Simulation summary

| Crystal | Symmetry | Method | Theoretical band gap [eV] |
|---|---|---|---|
| Ga2BiI | No. 187 | r2SCAN+rVV10 | 0.00 |